r2SCAN+rVV10//rev-vdW-DF2 run on cleavage of hydrogen from surface-bound AlH(CH3)2, with Al(CH3)2 and H both staying adsorbed, on RuAl(100) terminated by aluminum (remark: the same calculation in rev-vdW-DF2 missed its lab check) finished: intrinsic activation energy of the surface step, from the adsorbed reactant = 1.28 eV, energy of the activated complex relative to the reactant in the gas phase = -0.96 eV
harmonic transition-state theory on RPBE//rev-vdW-DF2 run on CH2NC(CH3)NCH2(ads) → CH2NC(CH3)NCH(ads) + H(ads) on Ni-terminated δ-Ni2Si(100) (axes b < a < c) finished: log10 of the forward rate constant in s⁻¹ at 200 °C = 4.0, log10 of the forward rate constant in s⁻¹ at 300 °C = 5.6, log10 of the forward rate constant in s⁻¹ at 400 °C = 6.8, log10 of the site-normalized backward rate constant in s⁻¹ at unit coverages, 300 °C = 7.3
harmonic transition-state theory on r2SCAN+rVV10//rev-vdW-DF2 run on O2* → 2 O* on O-precovered Rh(211) (16.9 O/nm²), simulation cell of 1.07 nm² in the surface plane (remark: the same calculation in rev-vdW-DF2 missed its lab check on clean surfaces' barriers; the layer has a lower arrangement that the search missed; the surface itself rearranges; the energy of spin polarization is rev-vdW-DF2's; may include a further rebuilding of the surface; the layer is metastable; any barrier to entering the layer is left out; the slab's lower magnetic state isn't used) finished: log10 of the probability of reaction per impinging gas molecule at 300 °C, provided the layer does not block it = 0.0
r2SCAN+rVV10 run on amorphous SiO2 with 4.1 OH per nm², reaction O-H* + TiI4 → O-TiI3* + HI, 1.45 nm² cell (remark: one patch of a glass that a learned potential made; the slab has a lower form) finished: d(Ti–O) of the new bond in the product = 1.76 Å
r2SCAN on r2SCAN+rVV10 geometries run on hydroxylated monoclinic HfO2(-111) surface (2.3 terminal OH/nm², 2.3 bridging OH/nm²), Cl atom (in Cl3Zr; bonded to Zr, and to Hf of the surface; Cl-Zr 2.53 Å, Cl-surface Hf 2.69 Å) of the adsorbed product of the step O-H* + ZrCl4 → O-ZrCl3* + HCl, θ = 0.76 nm⁻² (remark: the product may have lower forms) finished: Bader atomic charge q(Cl) in the electronic ground state = -0.67 e, Bader charge on Cl in the core-hole state, including the charge of the hole = 0.04 e, ΔN_Bader of the adsorbate (core-hole state minus ground state, overestimates charge transfer) = 0.24
r2SCAN+rVV10 run on shorted PbTiO3 FeCAP (P4mm phase, (001) orientation) with VO2-terminated SrVO3(001) on both sides, 17 cation planes thick, ending in PbO, cubic perovskite SrVO3 strained to fit the film, abrupt single-domain model, planes counted from the interface that the polarization points away from (remark: not checked against measurements) finished: mean cation Bader charge q_Bader in cation plane 1 = 1.46 e, mean cation Bader charge q_Bader in cation plane 2 = 2.30 e, mean cation Bader charge q_Bader in cation plane 3 = 1.43 e, mean cation Bader charge q_Bader in cation plane 4 = 2.30 e, mean cation Bader charge q_Bader in cation plane 5 = 1.43 e, mean cation Bader charge q_Bader in cation plane 6 = 2.30 e
PBEsol on r2SCAN geometries run on Ru (space group P63/mmc), Ca on Ru's site at the top of the slip by 1/3[1-100] on (0001) (remark: not checked against measurements; the reference site may not be converged) finished: ΔE_seg (site adjacent to the fault plane, nearest position, negative = segregation favored) = -1.102 eV
DFT-HSE06 run on an O vacancy near the interface of Al2O3 on cation-terminated In0.5Ga0.5As(001), 5.8 Å into the amorphous Al2O3 from interface 2, the lower cation-terminated (001) face of In0.5Ga0.5As against Al2O3, at a site bonded to 3 Al, Fermi level at the VBM of In0.5Ga0.5As, against O2 molecules (remark: one site in one model; not checked against measurements) finished: ΔH_f (q = 0) = 6.23 eV
rev-vdW-DF2 with HSE06 band edges run on zinc-blende GaAs (space group F-43m), interstitial Ta, with the pure elements as reservoirs (remark: a lower state may be missing; not checked against measurements) finished: energy of defect formation with the Fermi level at the gap centre = 4.06 eV, most stable charge state with the Fermi level at midgap = 2 e
DFT-r2SCAN run on CoSi2 (space group Fm-3m, #225), C1 (fluorite) structure, hydrostatic pressure held at 4 GPa, pulled along [100] with the remaining stresses relaxed to that hydrostatic state, stress and strain zeroed after pressurization (remark: run without spin, though a magnetic state lies lower at the highest stress; past the first instability in r2SCAN) finished: transverse strain perpendicular to the loading direction and to [010] at 45% tensile strain = -9.5 %, transverse strain perpendicular to the loading direction and to [010] at 47.5% tensile strain = -9.7 %, transverse strain perpendicular to the loading direction and to [010] at 50% tensile strain = -9.9 %, transverse strain perpendicular to the loading direction and to [010] at 52.5% tensile strain = -10.1 %, transverse strain perpendicular to the loading direction and to [010] at 55% tensile strain = -10.3 %, transverse strain perpendicular to the loading direction and to [010] at 57.5% tensile strain = -10.4 %
DFT-r2SCAN run on low-density amorphous InGaZnO4 (4.75 g/cm³), O atom (bonded to 1 In and 2 Zn; 3.49 Å from the defect) at interstitial H (charge -1; as a hydroxyl; nearest metals Ga at 2.4 Å, In at 2.5 Å, In at 2.6 Å, In at 2.8 Å and Ga at 3.0 Å) (remark: not checked against measurements; a learned potential made the glass; it may ionize in a larger cell; metals trap two of the electrons, and in HSE06 such forms are almost never as stable as charge +1; without the cell's charged background, about 0.2 eV higher per unit of positive charge; with the core hole its sign may differ) finished: O 1s BE shift (initial state only) vs. mean O BE of the defect-free film = -1.00 eV, O 1s binding energy shift without final-state effects, relative to the same atom in the absence of the defect = -0.37 eV
detailed balance with unit sticking on optB88-vdW//rev-vdW-DF2 run on IrF5* on Ir(111) (remark: the same calculation in rev-vdW-DF2 missed its lab check on binding energies) finished: desorption rate constant at 200 °C, log10(k/s⁻¹) = -20.5, desorption rate constant at 300 °C, log10(k/s⁻¹) = -13.7, desorption rate constant at 400 °C, log10(k/s⁻¹) = -9.0
DFT-r2SCAN run on layered hexagonal (held flat) AlN with Cr on 50% of the cation sites, stress-free, one quasi-random Al24Cr24N48 cell (remark: not checked against measurements; an electronic state is unsure; a structure has almost no gap, so the k-mesh may be too coarse; sensitive to the k-mesh or electronic state) finished: energy difference from the wurtzite phase, E − E_wurtzite = -8.9 meV per formula unit
HISS + transition-state theory with a kT/h prefactor run on O vacancy in the interfacial region of orthorhombic HfO2(100) on amorphous SiO2, 0.3 Å into the orthorhombic HfO2 from interface 1, total charge +1, reaction: H in the O vacancy → the vacancy + H on a nearby anion (remark: one path at one site in one model; not checked against measurements) finished: log₁₀ of the forward reaction rate (s⁻¹) including zero-point energy at 125 °C = -3.9, log₁₀ of the forward reaction rate (s⁻¹) including zero-point energy at 400 °C = 3.2, log10 k_r (s⁻¹, ZPE-corrected, T = 125 °C) = 4.1, log10 k_r (s⁻¹, ZPE-corrected, T = 400 °C) = 7.9
DFT-PBEsol run on non-polar orthorhombic HfO2 (space group Pbcn) doped with 6.25 cat.% Ti, +2% biaxial strain relative to the polar phase's (111) plane, lowest-energy orientation for this phase, one Hf30Ti2O64 SQS cell (remark: not checked against measurements) finished: ΔE vs. polar Pca21 film = 33.7 meV per formula unit
DFT-HSE06 run on Si2N2O (space group Cmc21), vacancy of N, charge +2, spin 1/2, about C1 symmetry, nucleus: N with 3 Si at 1.68 to 1.75 Å, 3.21 Å from the atom with the most spin (remark: this charge is never the stable one) finished: site-projected net spin of p character (PAW sphere) = 0.063 electrons
r2SCAN+rVV10 on r2SCAN geometries run on interstitial Cu atom in hydrogenated amorphous silicon containing 10 at.% hydrogen, charge: +1, configurational average over supercells (remark: not checked against measurements; a learned potential made the glass) finished: energy barrier to migrate 10 Å from the most stable site = 1.13 eV
DFT-r2SCAN run on interfacial Ta in the Mo(110)/N-TaN(0001) coincidence interface (N-terminated TaN, WC structure type), interfacial solute density of one atom per 1.05 nm², 15:14 surface cells in coincidence at 0.4°, TaN side strained by 1.4% and -0.7% (remark: this method missed its lab check; an idealized interface, with no sites tried inside the TaN; the fracture surfaces are metastable) finished: free-surface minus interface segregation energy per solute atom (Rice-Wang, negative = embrittling), with the solute on the TaN fracture surface = -1.27 eV, change in ideal work of separation per unit area on solute segregation, solute remaining on the TaN surface = -0.19 J/m^2
r2SCAN-D4//ωB97X-D3(BJ) run on initial complex formed between IrCl(CO)2 and H2O in the gas phase before the oxidative-addition step that yields IrH(OH)Cl(CO)2, 2S+1 = 1 (remark: not checked against measurements) finished: enthalpy at 298 K with respect to the infinitely separated reactants = -104.5 kJ mol⁻¹
harmonic transition-state theory on r2SCAN+rVV10//rev-vdW-DF2 run on reaction Al(CH3CH(CH2)CH3)3Cl* + Cu* → Al(CH3CH(CH2)CH3)2Cl* + Cu(CH3CH(CH2)CH3)* on Al-terminated θ-CuAl2(001) (remark: the same calculation in rev-vdW-DF2 missed its lab check on barriers; the surface itself rearranges; the saddle is only one stage's, and another may be higher; DFT didn't follow the whole path; the saddle is mainly another motion than the bond's breaking) finished: log10 of the site-normalized forward rate constant in s⁻¹ at unit coverages, 200 °C = 7.9, log10 of the site-normalized forward rate constant in s⁻¹ at unit coverages, 300 °C = 8.9, log10 of the site-normalized forward rate constant in s⁻¹ at unit coverages, 400 °C = 9.5
scalar-relativistic r2SCAN run on Cr + Kr system (two neutral atoms in free space), lowest state found, a positive value means Kr is the positive end of the dipole finished: dipole moment at R = 0.25 Å = 0.96 D, dipole moment at R = 0.3 Å = 1.57 D, dipole moment at R = 0.35 Å = 1.62 D, dipole moment at R = 0.4 Å = 2.50 D, dipole moment at R = 0.45 Å = 1.97 D, dipole moment at R = 0.5 Å = 3.43 D
HSE06-D3//r2SCAN+rVV10 run on SiCl4 adsorbed on GaN(0001), with H on three in four of the top Ga atoms, coverage 0.95 per nm², reacted: split into SiH2Cl2 (with H2 from the surface, on Ga) and 2 × Cl (on Ga), 2 Si-Cl bonds opened (remark: not checked against measurements; the slab has an unscreened polarization field; other products may be lower) finished: reactive adsorption energy from the gas (negative if exothermic) = -1.81 eV
harmonic transition-state theory on RPBE//rev-vdW-DF2 run on decomposition of surface-bound CH2NH to surface-bound CH2N and hydrogen adatom on Mo(321) finished: log10 of the forward rate constant in s⁻¹ at 200 °C = 2.4, log10 of the forward rate constant in s⁻¹ at 300 °C = 4.3, log10 of the forward rate constant in s⁻¹ at 400 °C = 5.6, log10 of the site-normalized backward rate constant in s⁻¹ at unit coverages, 300 °C = -2.7, log10 γ at 300 °C, γ = reaction probability per gas-surface collision = 0.0
r2SCAN+rVV10//rev-vdW-DF2 run on TiSi (space group Pnma), (201) surface, outer planes as cut: Ti/Ti/TiSi/Si at depths of 0.0/0.1/0.7/1.3 Å, axes: 6.5 × 3.6 × 5.0 Å (remark: not checked against measurements) finished: work function φ = 3.46 eV
one-shot HSE06 on r2SCAN+rVV10 orbitals and geometries run on bulk antipolar orthorhombic (Pbca) ZrO2 (remark: not checked against measurements) finished: ΔE_tot w.r.t. the bulk P21/c phase = 54.5 meV per cation
transition-state theory on r2SCAN+rVV10 run on a-Si3N4 with 4.3 NH2/nm² and 4.3 NH/nm², reaction N-H* + Mo(MeCp)(CO)2(NO) → N-Mo(CO)2(NO)* + MeCpH (Mo(MeCp)(CO)2(NO) = dicarbonyl(methylcyclopentadienyl)(nitrosyl)molybdenum) at a full inhibitor layer of acetic acid (bound by AcOH + NH2* → C2H3O2* + NH3; 4.3 per nm²), 1.16 nm² slab cell, gas phase at 10 Pa (remark: not checked against measurements; its edge-sharing tetrahedra may be unusually reactive; one patch of a glass that a learned potential made; the slab has a lower form; with estimated vibrations) finished: log10 of the attempt frequency for reaction from the adsorbed state in s⁻¹ at 250 °C = 11.7, lg(k/s⁻¹) for the reaction starting from the adsorbed state, 250 °C = -12.9
DFT-PBEsol run on CeO2 (space group Fm-3m, #225), fluorite phase, (001)[110] shear deformation with the remaining strain components free to relax (remark: not checked against measurements; in r2SCAN an instability sets in before the peak) finished: engineering shear strain γ at the ideal shear strength = 28 %
ωB97M-V//ωB97X-D3(BJ) run on gas-phase ion-pair formation e⁻ + GeMe3Et → GeMe2Et⁺ + CH3⁻ + e⁻ (remark: not checked against measurements) finished: thermodynamic threshold energy at 0 K = 9.54 eV
scalar-relativistic r2SCAN run on Ar + Hg system (two neutral atoms in free space), lowest of the calculated electronic states finished: HOMO eigenvalue at an interatomic distance of 0.3 Å = -4.30 eV, HOMO eigenvalue at an interatomic distance of 0.35 Å = -3.89 eV, HOMO eigenvalue at an interatomic distance of 0.4 Å = -3.53 eV, HOMO eigenvalue at an interatomic distance of 0.45 Å = -2.78 eV, HOMO eigenvalue at an interatomic distance of 0.5 Å = -2.17 eV, HOMO eigenvalue at an interatomic distance of 0.6 Å = -2.73 eV
transition-state theory on ωB97M-V//r2SCAN+rVV10 run on amorphous Al2O3 with 7.2 OH per nm², reaction O-H* + SnCl4 → O-SnCl3* + HCl, 1.11 nm² cell, gas at 10 Pa (remark: r2SCAN+rVV10 missed its lab check on sticking probabilities; one patch of a glass that a learned potential made; other bonds change too; the adsorbed product is no minimum; the products lie above the transition state; the slab has a lower form) finished: log₁₀ of the net reaction rate per surface site (s⁻¹) at 150 °C, side reactions ignored = 2.9, log₁₀ of the net reaction rate per surface site (s⁻¹) at 250 °C, side reactions ignored = 4.1, log₁₀ of the net reaction rate per surface site (s⁻¹) at 350 °C, side reactions ignored = 4.1, log₁₀ of the net reaction rate per surface site (s⁻¹) at 450 °C, side reactions ignored = 3.8
r2SCAN-D4//PBE0-D3(BJ) run on gas-phase reaction [LuCl3]2 → 2 LuCl3 (remark: not checked against measurements) finished: ΔH_diss at 298 K = 224.3 kJ mol⁻¹
B3LYP-D4/C-PCM run on first intermediate in the aqueous cleavage of the Si-F bond of Si(OSiH3)(OH)2-F (a cluster model of fluorinated SiO2) by acid hydrolysis with H3O⁺, 3 further explicit waters, etchant at 1 mol/L, associative path; at this point: adduct finished: silicon–fluorine separation along the bond to the leaving group = 1.689 Å